DFT results

compound & symmetry & system & theory & remark & result \\
\hline
Ir single atom + V_Se(top) in free-standing 1T-PtSe2 monolayer & - & - & RPBE on r2SCAN+rVV10 geometries & the same calculation in r2SCAN+rVV10 missed its lab check; may not be converged & saddle-point energy for passing through, measured from the free-atom limit -1.87 eV; ETS for penetration vs. adatom on the pristine sheet 1.28 eV \\
B3 aluminum arsenide & - & Cu at an interstitial site (Cu_i), q = +1, defect density 1×10²⁰ cm⁻³, without phonon-carrier scattering & PBEsol (partly with r2SCAN force constants) + T-matrix and Boltzmann transport & the same calculation in r2SCAN missed its lab check on dopants that give free carriers; the defect's scattering is probably a little low & defect contribution to the mean phonon scattering rate at 0.5 THz 0.022 ns⁻¹; defect contribution to the mean phonon scattering rate at 1 THz 0.85 ns⁻¹; defect contribution to the mean phonon scattering rate at 1.5 THz 74 ns⁻¹; defect contribution to the mean phonon scattering rate at 2 THz 58 ns⁻¹; defect contribution to the mean phonon scattering rate at 3 THz 64 ns⁻¹; defect contribution to the mean phonon scattering rate at 4 THz 120 ns⁻¹ \\
clean Ge(001)-2×1 at an in-plane strain of −3.0% & - & reaction GeH4(g) → GeH3* + H* (dissociative adsorption) at the two atoms of one dimer (bare Ge and bare Ge), 2.41 nm² supercell & r2SCAN+rVV10 & - & difference in zero-point energy between the transition state and the adsorbed state -0.05 eV; ZPE correction to the apparent activation barrier, measured from the separated reactants -0.03 eV; zero-point vibrational energy (ZPVE) correction to the adsorption energy of the reactant before it reacts 0.02 eV; zero-point energy correction to the reaction energy from the separated reactants to the product 0.03 eV \\
amorphous Ga-Zn oxide (Ga:Zn = 5:1) & - & Ga atom (bonded to 4 O; 3.49 Å from the defect) at interstitial H (charge -1; as a hydroxyl; nearest metals Ga at 2.4 Å, Ga at 2.6 Å, Ga at 2.6 Å, Ga at 2.8 Å and Zn at 2.8 Å) & HSE06 on r2SCAN geometries & such values missed their lab check; a learned potential made the glass; it may ionize in a larger cell; metals trap two of the electrons, and in HSE06 such forms are almost never as stable as charge +1; includes a lasting rearrangement of the glass & C_Q(⁷¹Ga) -10.1 MHz \\
gaseous MoCp(OH) & - & name: (cyclopentadienyl)(hydroxo)molybdenum & r2SCAN-D4//ωB97X-D3(BJ) & the singlet is spin-contaminated, so the true gap is probably about twice this & singlet–triplet electronic energy gap (ES − ET) 0.25 eV \\
RuH(CO)3 + CO dissociation channel of the isolated RuH(CO)4 molecule & - & - & r2SCAN-D4//ωB97X-D3(BJ) & not checked against measurements & ΔE_diss(0 K) 1.66 eV \\
the gas-phase reaction AlCl2(StBu) → AlCl2 + StBu & - & - & r2SCAN-D4//PBE0-D3(BJ) & not checked against measurements & enthalpy of bond dissociation at 298 K 356.9 kJ/mol \\
bare TiN(100) versus amorphous Si3N4 with 4.3 NH2 and 4.3 NH per nm² & - & initial uptake of bis(ethylcyclopentadienyl)ruthenium after the inhibitor 1,3-dimethylimidazol-2-ylidene (100 Pa; a layer with a one-molecule gap in each cell wherever it stays), precursor at 10 Pa & transition-state theory on optB88-vdW//r2SCAN+rVV10 (no better than guessing on published processes) & r2SCAN+rVV10 missed its lab check on sticking probabilities; first steps on ideal surfaces, not a film's selectivity; one patch of a glass that a learned potential made; the slab has a lower form; this approach missed its lab check on selectivity; uptake on Si3N4 is rough; uptake on TiN(100) is rough & log10 of the uptake rate on TiN(100) over that on Si3N4 at 250 °C 5.2; log10 of the uptake rate on TiN(100) over that on Si3N4 at 350 °C 4.5 \\
the reaction TaF5* + H* → TaF4* + HF* on N-terminated ε-TaN(10-11) & - & - & optB88-vdW//rev-vdW-DF2 & the same calculation in rev-vdW-DF2 missed its lab check; a lower path, on which other bonds change too, may exist; only an estimate, as no saddle converged; a reactant or product has no intact minimum & activation barrier with respect to the separately adsorbed reactants 3.04 eV \\
Na single atom on pristine 1T-phase PtS2 monolayer, free-standing & - & at its final position after adsorption & r2SCAN+rVV10 & this method missed its lab check & perpendicular distance from the mid-plane of the sheet 3.21 Å \\
tungsten disilicide & I4/mmm, No. 139 & Si-on-W antisite (Si_W) & r2SCAN + dilute-defect thermodynamics & not checked against measurements & low-temperature effective formation energy at exact stoichiometry 4.23 eV \\
amorphous indium gallium zinc oxide with an atomic ratio of In:Ga:Zn = 1:1:2 & - & O atom (bonded to 2 In, 1 Ga and 2 Zn; 3.97 Å from the defect) at interstitial H (charge -1; as H on metal; nearest metals Ga at 1.6 Å, Ga at 2.4 Å, In at 2.4 Å, Zn at 2.5 Å and Zn at 3.2 Å) & r2SCAN & not checked against measurements; a learned potential made the glass; usually not the lowest form at this charge; without the cell's charged background, about 0.2 eV higher per unit of positive charge; with the core hole its sign may differ & initial-state ΔBE(O 1s) vs. the O mean in the defect-free film -0.03 eV; defect-induced initial-state shift in the O 1s binding energy of the same atom -0.02 eV \\
third transition state in the aqueous cleavage of the Sn-O bond of Sn(OH)3-OSn(OH)2CH3 (a cluster model of a tin-oxo resist) by HF & - & 3 further explicit waters, etchant at 1 mol/L, a path on which the metal first binds the new group; at this point: Sn-O breaks & B3LYP-D4/C-PCM & - & Sn–O distance to the leaving group 3.238 Å; imag. freq. (abs. value) 102 cm^-1 \\
wurtzite GaN with Lu on 4.17% of the cation sites & - & stress-free, one quasi-random Ga46Lu2N48 cell & PBEsol & the same calculation in HSE06 missed its lab check & computed Eg (counting any defect levels) 1.94 eV \\
bare amorphous InGaZnO4 & - & N atom (bonded to 2 C and In, and to Ga of the surface) of intact adsorbed In(NMe2)3, coverage 0.86 per nm² & r2SCAN ΔSCF on r2SCAN+rVV10 geometries & its lab check passed, but had no case like this; one small patch, and a learned potential made the glass & N 1s BE (vs. E_vac of the adsorbate-free surface, one-point calibration to experiment) 404.18 eV \\
gaseous SbI & - & name: antimony monoiodide & ωB97M-V//ωB97X-D3(BJ) & not checked against measurements; probably a little low, as the bonds to iodine come out too short & vertical first electron affinity 1.56 eV; anion vertical electron detachment energy (VEDE) 1.72 eV \\
N2 adsorbed on Mo(110) precovered with 16.9 Si per nm² & - & 1.12 nm² cell & rev-vdW-DF2 & this method missed its lab check on clean surfaces & surface binding energy of the adsorbate, Eb (negative if bound) -0.13 eV \\
amorphous-phase In2O3 & - & O atom (bonded to 4 In; 3.45 Å from the defect) at interstitial H (charge -1; as a hydroxyl; nearest metals In at 2.7 Å, In at 2.9 Å, In at 2.9 Å, In at 3.0 Å and In at 3.2 Å) & LAK on r2SCAN geometries & such values missed their lab check; a learned potential made the glass; the structure isn't a minimum in HSE06; it may ionize in a larger cell; metals trap two of the electrons, and in HSE06 such forms are almost never as stable as charge +1; includes a lasting rearrangement of the glass & ¹⁷O quadrupole coupling constant (C_Q) 2.51 MHz \\
Ir5 Sn7 & I4mm, No. 107 & r2SCAN-relaxed structure & r2SCAN + Boltzmann transport with a constant mean free path & this method missed its lab check & ordinary low-field Hall coefficient RH for B ∥ a at 295 K (negative for electrons) 11.3 ×10⁻¹⁰ m³/C; ordinary part of the weak-field Hall coefficient at 295 K for H//c (RH < 0 if electron-like) 9.82 ×10⁻¹⁰ m³/C; ordinary ⟨RH⟩ (295 K, B → 0, orientation average) 10.8 ×10⁻¹⁰ m³/C \\
the gas-phase dissociative ionization e⁻ + Sn(OMe)2 → Sn(OMe)⁺ + OCH3 + 2 e⁻ & - & - & ωB97M-V//ωB97X-D3(BJ) & not checked against measurements & thermodynamic threshold energy at 0 K 9.88 eV \\
(Sc, W) co-doped anatase TiO2 (2 Sc_Ti + 1 W_Ti in 8 f.u.) & - & most stable configuration found, fully relaxed cell, monoclinic Cm, parent anatase axes with a ≤ b, monodomain, constant strain, T = 0 K & LDA & the same calculation in r2SCAN+rVV10 missed its lab check; functionals disagree over twofold along one direction; functionals disagree on whether it's polar; the cell is polar, so this may be a frozen ferroelectric's response & average static dielectric constant 52.5; εs along a 81.5; static dielectric constant along b 55.6; zero-frequency relative permittivity for E ∥ c 20.4 \\
CH3 + O⁺ + 2e⁻ channel in the electron ionization of gas-phase OCH3 & - & parent molecule: methoxy radical & PBE0-D3(BJ)//ωB97X-D3(BJ) & not checked against measurements & thermodynamic threshold energy at 0 K 17.75 eV \\
monoclinic As2Se3 & P21/c & interstitial H & r2SCAN+rVV10 with HSE06 band edges & a lower state may be missing & highest stable charge state 1 e; lowest stable defect charge state -1 e \\
Si0.5Ge0.5(100)-(2×1), with one Cl on each dimer atom, after replacing 3.3 Cl per nm² by F & - & 1.23 nm² supercell & r2SCAN+rVV10 & one random arrangement of the alloy & number of cleaved back bonds in the supercell 0.0 \\